Computed values

| Compound | Space group | System | Theory | Result |
|---|---|---|---|---|
| tetragonal GaLiS₂ | I-42d | - | DD-RSH-CAM with spin-orbit coupling | calculated lowest direct band-to-band transition energy minus band gap in DD-RSH-CAM 0.00 eV |
| Na6Cu7O14 | C2/m | - | DFT (r2SCAN) | atomic volume 11.8 Å^3/atom |
| tetragonal Y₄ON₃ | I4/mmm | - | DFT (r2SCAN) | magnetic moment 0.00 μB per atom |
| orthorhombic Co₂FeSi₃ | Pnma | - | DFT (r2SCAN) | E_form -0.33 eV per atom |
| Pt4Zn | I4/m | (121) surface | DFT (r2SCAN) | workfunction 5.48 eV |
| Ce6Pd16Al7 | I4mm | - | DFT (r2SCAN) | atomic volume 18.1 Å^3/atom |
| trigonal NbTaTe₂S₂ | P-3m1 | - | optB86b-vdW | crystal density 7.28 g/cc; energy relative to the most stable decomposition products 160 meV/atom; density of states at the Fermi level 1.39 per eV per atom |
| orthorhombic SnGa₂O₄ | Ama2 | F_O center | the study of a defect in HSE06 (on r2SCAN's structures) | acceptor transition level of the defect above the valence band maximum (HSE06) 2.78 eV; HSE06 ionization energy of the deepest defect level, measured from the nearer band edge 1.39 eV; HSE06 donor transition level of the dopant below the conduction-band minimum 1.39 eV |
| hexagonal ZnCaOS | P6₃mc | v_O× center, O-rich limit | DFT (r2SCAN) | defect formation enthalpy ΔHf 5.09 eV |
| monoclinic CuNa₄Cl₅ | C2/m | - | r2SCANh | magnetic moment 0.00 μB per atom |
| rhombohedral Ba₂Tl₂O₃ | R-3m | - | hybrid DFT (HSE06) | calculated Eg (direct) 2.92 eV |
| orthorhombic Al₃AsP₂ | Cmc2₁ | - | hybrid DFT (HSE06) | calculated Eg 2.57 eV |
| orthorhombic HgCuTeBr (001) surface | Pmma | - | r2SCAN+rVV10 | ionisation energy 5.54 eV |
| Hf3Tl2B4 | P-6m2 | - | DFT (r2SCAN) | mean specific surface energy of the Wulff polyhedron 0.88 J/m^2; area fraction of the dominant facet family in the Wulff shape 69 %; degree of flatness of the equilibrium particle shape 4.08; degree of elongation of the equilibrium particle shape 1; ECS sphericity 0.66; nanoparticle formation energy (size 5 nm) -0.517 eV per atom |
| monoclinic Al₄AgO₇ | C2/m | compare: mixture | DFT-PBEsol | PBEsol equilibrium volume 10.42 Å^3/atom; energy of formation ΔEf (GGA-PBEsol) -2.528 eV per atom |
| K2CdH4 | Pnma | - | DFT (r2SCAN) | atomic volume 18.2 Å^3/atom |